According to r²SCAN, stannite-type CuZn2InS4 has a DOS effective mass of electrons mde of 0.17 m₀, a DOS effective mass md* for holes of 2.30 m₀, a closest approach in energy of the next band to the lowest conduction band in the vicinity of the CBM of 1.50 eV, an electron effective mass in the lightest direction of 0.17 m₀, a maximum directional electron effective mass of 0.19 m₀ and a splitting between the spin-up and spin-down conduction band minima of 0.00 eV.
According to r²SCAN, pyrite PtN2 has a DOS effective mass of electrons mde of 4.03 m₀, a DOS effective mass md* for holes of 1.94 m₀, a closest approach in energy of the next band to the lowest conduction band in the vicinity of the CBM of 0.00 eV, an electron effective mass in the lightest direction of 0.60 m₀, a maximum directional electron effective mass of 0.60 m₀ and a splitting between the spin-up and spin-down conduction band minima of 0.00 eV.
At the a calculation of effective masses (r2SCAN on HSE06's structure, without spin-orbit coupling) level, Ca2PbO4 [Pbam] shows a DOS effective mass of electrons mde of 0.40 m₀, a DOS effective mass md* for holes of 2.74 m₀, a mean hole effective mass mh* of 2.36 m₀, a closest approach in energy of the next band to the lowest conduction band in the vicinity of the CBM of 1.10 eV, an electron effective mass in the lightest direction of 0.35 m₀ and a maximum directional electron effective mass of 0.46 m₀.
At the r²SCAN level, Ca2Ti3O8 [C2/m] shows a DOS effective mass of electrons mde of 3.37 m₀, a DOS effective mass md* for holes of 5.52 m₀, a closest approach in energy of the next band to the lowest conduction band in the vicinity of the CBM of 0.09 eV, an electron effective mass in the lightest direction of 1.60 m₀, a maximum directional electron effective mass of 6.19 m₀ and a splitting between the spin-up and spin-down conduction band minima of 0.00 eV.